DFT results

At the r2SCAN+U level, cubic rubidium manganese fluoride shows a site magnetic moment (max.) of 4.26 μ_B, a magnetisation μ0M of 0.00 T and an energy advantage of parallel spin alignment over the best alternative arrangement of -29 meV per magnetic atom.
At the r2SCAN+U level, triclinic Li3Cr2O5 [P1] (remark: the magnetic order is undecided) shows a site magnetic moment (max.) of 2.31 μ_B, a magnetisation μ0M of 0.68 T and an energy advantage of parallel spin alignment over the best alternative arrangement of 1.9 meV per magnetic atom.
According to r2SCAN, orthorhombic MnCoB [Pmma] has a site magnetic moment (max.) of 2.95 μ_B, a magnetisation μ0M of 1.65 T, a Fermi-level spin polarization magnitude of 37 % and an energy advantage of parallel spin alignment over the best alternative arrangement of 65 meV per magnetic atom.
According to r2SCAN, monoclinic Y4Co2Cu3 [P2/m] has a site magnetic moment (max.) of 1.25 μ_B, a magnetisation μ0M of 0.00 T, a Fermi-level spin polarization magnitude of 0.0 % and an energy advantage of parallel spin alignment over the best alternative arrangement of -7 meV per magnetic atom.
At the r2SCAN level, tetragonal Gd2ScSi2 [P4/mbm] shows a site magnetic moment (max.) of 7.20 μ_B, a magnetisation μ0M of 0.00 T, a Fermi-level spin polarization magnitude of 0.0 % and an energy advantage of parallel spin alignment over the best alternative arrangement of -13 meV per magnetic atom.
According to PBE, triclinic TiCl3 (titanium trichloride) [P-1] has a site magnetic moment (max.) of 0.75 μ_B, a magnetisation μ0M of 0.11 T, a Fermi-level spin polarization magnitude of 100 % and an energy advantage of parallel spin alignment over the best alternative arrangement of 2 meV per magnetic atom.
According to r2SCAN, hexagonal Mn3Ru3SiAs2 [P-62m] has a site magnetic moment (max.) of 3.85 μ_B, a magnetisation μ0M of 1.19 T, a Fermi-level spin polarization magnitude of 9 % and an energy advantage of parallel spin alignment over the best alternative arrangement of 54 meV per magnetic atom.
According to r2SCAN+U, tetragonal SrCoF4 [I41/a] has a site magnetic moment (max.) of 2.58 μ_B, a magnetisation μ0M of 0.00 T and an energy advantage of parallel spin alignment over the best alternative arrangement of -1 meV per magnetic atom.